cubic In$_3$MgCo (Pm$\bar{3}$m) was studied in PET-OMat-S (machine-learned potential), where its bulk modulus equals 52 GPa.
monoclinic HgCdSSe (Cm) was studied in PET-OMAD-S (machine-learned potential), where its bulk modulus equals 54 GPa.
TaFeIr6 (Pmma) was studied in PET-OMat-S (machine-learned potential) (remark: not the ground state), where its bulk modulus equals 287 GPa.
Within GGA-PBEsol, TlSe-type InKS$_2$ (I4/mcm) is found to have a bulk modulus of 26 GPa.
Within PET-OMat-S (machine-learned potential), Mg2In7 (P-31m) is found to have a bulk modulus of 34 GPa.
monoclinic Pb$_3$BiRu$_2$ (C2/m) was studied in GGA-PBEsol, where its bulk modulus equals 44 GPa.
orthorhombic Ag$_5$Pt$_3$Ni (Imm2) was studied in EAM (force field), where its bulk modulus equals 147 GPa.
monoclinic GaZnMg (C2/m) was studied in PET-MAD-S 1.6 (machine-learned potential), where its bulk modulus equals 63 GPa.
trigonal AlGa$_2$NAs$_2$ (P3m1) was studied in HSE06, where its bulk modulus equals 88 GPa.
Within PET-OMat-S (machine-learned potential), trigonal ZnMn$_2$O$_6$ (P$\bar{3}$1m) is found to have a bulk modulus of 133 GPa.
orthorhombic Ga$_3$Sr$_2$ (Cmcm) was studied in GGA-PBEsol, where its bulk modulus equals 39 GPa.
tetragonal Al$_2$VTi (I4/mmm) was studied in PET-OMat-S (machine-learned potential), where its bulk modulus equals 145 GPa.